{"compound": "La2ScInO6", "space_group": "P21/c", "system": "(010) surface, 8.5 Å film", "method": "LDA", "theoretical min. direct gap [eV]": 2.564}
{"compound": "Mg2GeO4", "space_group": "Pbam", "system": "(010) facet, 13.5 Å thin film", "method": "HSE06", "theoretical min. direct gap [eV]": 5.126, "observed": "Mg2GeO4 (spinel, Fd-3m): optical gap 5.1 eV (film, spectroscopic ellipsometry)"}